Simulation summary

crystal  symmetry  system  functional  remark  result
KAuSi₂  No. 123  -  HSE06  -  volume per atom 43 A^3/atom
Ca2SnSe2S  Imm2  +2.25% biaxial strain in the (001) plane  r²SCAN  without LO-TO splitting  highest Γ-point phonon frequency 209 cm-1
Heusler TiCu₂Al  -  [110] axis strained uniaxially by +3%  PET-OMat-S (machine-learned potential)  -  total energy per atom referenced to zero strain 5.512 meV atom⁻¹; stress along the uniaxial loading direction (positive for tension) 4.447 GPa
CsAgTe  P63/mmc  -  PBEsol  without LO-TO splitting  highest Γ-point phonon frequency 139 cm-1
PNSe  No. 24  -  r²SCAN  doubtful  CBM effective mass 0.60 m₀
ReFePd  P3m1  -  PBEsol  not the ground state; doubtful  volumetric mass density 14.64 g/cm^3; mean NN distance 2.537 Å; length of lattice vector a 2.661 Å; unit-cell parameter c 6.442 Å; ⟨d⟩ from the Pd site to its 12 NNs 2.692 Å
BaCoS₂O₈  No. 12  -  HSE06  -  lowest zone-center optical phonon frequency (negative if imaginary) -265.9 cm-1
RbGeSbBr₆  No. 149  -  PBEsol  -  bulk modulus B0 11 GPa
InAl3As4  Amm2  -  HSE06  -  theoretical bandgap energy 1.9 eV
BaSrCa2Sb2O  I4mm  -3.6% biaxial strain in the (001) plane  PBEsol0  -  volume per atom 27 A^3/atom
CaCd2Al2Se6  P1  -  r²SCAN  -  CBM effective mass 0.25 m₀
CsLiCuAgBr₄  No. 5  -  PBE0  -  volume per atom 34 A^3/atom
In₄Ga₃AlAs₈  No. 115  -  TPSS  -  theoretical bandgap energy 0.2 eV
La₂WN₄  No. 70  -  PBEsol  -  total (electronic + ionic) dielectric constant 21
Zn₂Al  No. 164  -  PBEsol  doubtful: the k-mesh, or the interpolation on it, may be too coarse  DOS near EF (about ±0.2 eV) 0.227 states/eV per atom
MgHgZn3S5  R3m  -  PET-MAD-S 1.6 (machine-learned potential)  -  elastic stiffness coefficient c44 21.45 GPa; isotropic Poisson ratio (VRH) 0.332; polycrystalline longitudinal elastic wave velocity vl 4.698 km/s; polycrystalline transverse sound velocity 2.356 km/s; elastic-constant Debye temperature TD 283.4 K